DFT results

bixbyite In2O3 in Ia-3, Mn on In's site, on the In site with 6 O neighbours at a mean 2.19 Å, net spin 3 μB at charge +1 and 4 μB at charge 0, in a metastable form at charge +1 by HISS -> mass-weighted structural difference ΔQ = (Σ mi ΔR_i²)^½ between charge states +1 and 0 2.66 amu^½ Å, peak atomic displacement for the +1/0 charge-state pair 0.32 Å
near-interfacial V_O center in the SiO₂ (amorphous)/β-Ga₂O₃(010) stack, 3.7 Å into the β-Ga2O3 from interface 1, at a site bonded to 3 Ga by HISS (remark: one site in one model; the same calculation in HSE06 missed its lab check) -> (+2/0) charge-state transition level above the valence-band edge of β-Ga₂O₃ 3.86 eV
amorphous GaZnO_x (Ga/Zn = 2/1), O atom (bonded to 2 Ga and 1 Zn; 3.86 Å from the defect) at interstitial H (charge -1; as a hydroxyl; nearest metals Ga at 2.3 Å, Zn at 2.4 Å, Ga at 2.5 Å, Ga at 2.5 Å and Zn at 2.7 Å) by DFT (r2SCAN) (remark: not checked against measurements; a learned potential made the glass; metals trap two of the electrons; includes a lasting rearrangement of the glass; without the cell's charged background, about 0.2 eV higher per unit of positive charge; with the core hole its sign may differ) -> O 1s XPS binding energy shift (initial-state approximation) referenced to the mean of all O sites in the defect-free film 0.05 eV, O 1s binding energy shift without final-state effects, relative to the same atom in the absence of the defect 0.20 eV
ordered Ga₀.₁₂₅Al₀.₈₇₅N in Cm, Au substituting for Ga (Au_Ga), an ordered alloy by r²SCAN with HSE06 band edges (remark: a charge may not be stable) -> highest stable charge state 2 e
WN in Pm3̄m, diffusion of interstitial Re by DFT (r2SCAN) (remark: not checked against measurements) -> migration barrier in all three dimensions 5.11 eV, transition-state solution energy of Re, highest saddle, vs. elemental bulk Re 6.68 eV, relative energy of the true interstitial configuration, referenced to the most stable configuration with the atom on a host site 0.12 eV, activation energy for migration as a true interstitial, with no stop on a host atom's site 9.28 eV
defect complex of C_O and F near the interface of amorphous HfO₂ on amorphous InGaZnO₄, 3.1 Å into the amorphous InGaZnO4 from interface 1 by hybrid DFT (HSE06) (remark: one site in one model; includes a wider rearrangement of the stack; an unsure charge correction; not checked against measurements) -> fluorine binding energy (positive when bound, relative to the free atom) for EF at the top of the valence band of amorphous InGaZnO₄ 1.53 eV, binding energy Eb referenced to an isolated F atom, positive for a bound state, for the Fermi level at the middle of the amorphous InGaZnO₄ band gap 2.84 eV, energy gain on capture of a free F atom (positive if bound), Fermi level at the a-InGaZnO₄ conduction band minimum 4.15 eV
(111) face of bare silver, ordered monolayer of the phosphonic acid C6H6F9O3P (R-PO(OH)2 → RPO3H* + ½ H2, R = 1H,1H,2H,2H-perfluorohexyl), 2.78 molecules per nm², 1 per cell by rev-vdW-DF2 (remark: this kind of calculation missed its lab check; such tilts were far too large) -> tilt angle of the tails relative to the surface normal 54 degrees
HfO₂(001) (monoclinic, clean surface), surface Hf atom (bonded to 4 O, and to N of the adsorbate; 0.8 Å below the adsorbate-free surface's top heavy atom) beside intact adsorbed HfCp(NMe2)3, coverage 0.95 per nm² by r²SCAN ΔSCF on r²SCAN+rVV10 geometries (remark: its lab check passed, but had no case like this; the surface is metastable, as it has a lower form; partly dissociated, with a bond stretched by over 18%; a bond of the surface opens; less sure, as electrons probably drifted into a level that the hole pulls down; less sure for a transition metal in a compound) -> Hf 4f7/2 binding energy shift relative to the substrate peak -0.14 eV, final-state term of ΔEB(Hf 4f7/2) relative to the substrate peak 0.04 eV
aqueous conversion of [Cd(C6H5O2)(H2O)4]⁺ (distorted octahedral, singlet, ligand bound by 1 phenolic O and 1 phenolic OH, protonated at coordinated phenolic O) to [Cd(C6H5O2)(H2O)5]⁺ (octahedral, singlet, ligand bound by 1 phenolic O, protonated at phenolic O), balanced by liquid water; ligand, in any protonation state: catecholate by PBE0-D3(BJ)/SMD//B3LYP-D4 with no outer waters (remark: not checked against measurements) -> standard-state Gibbs free energy change (25 °C) 4.7 kJ mol⁻¹
V_O + N near the interface of a-HfO₂ on a-In₂O₃, 1.3 Å into the amorphous In2O3 from interface 1 by DFT (r2SCAN) (remark: one site in one model; a nearby site is lower; a lower state of another sort isn't counted; a lower structure may be missing; the passivant doesn't stay bonded at the defect; includes a wider rearrangement of the stack; an unsure charge correction; not checked against measurements) -> energy of reaction for passivation, atoms referenced to N₂ molecules, Fermi energy at midgap of a-In₂O₃ (negative = exothermic) 0.18 eV, energy change on passivation from NH₃, evolving 3/2 H₂, with the Fermi level at midgap of amorphous In₂O₃ (exothermic < 0) 1.17 eV
gas-phase ion-pair formation e⁻ + La(OH)(OEt)2 → La(OEt)2⁺ + OH⁻ + e⁻ by ωB97M-V//ωB97X-D3(BJ) (remark: not checked against measurements) -> thermodynamic threshold energy at 0 K 8.19 eV
Ga at the Σ7 (321)/[1̄11] symmetric tilt GB in bcc Mo, one solute atom per 0.93 nm² by DFT (r2SCAN) (remark: not checked against measurements) -> free-surface segregation energy, ΔE_seg^FS, relative to substitutional solute in bulk Mo, for the lowest-energy site on either fracture surface (negative = segregation favored) -1.57 eV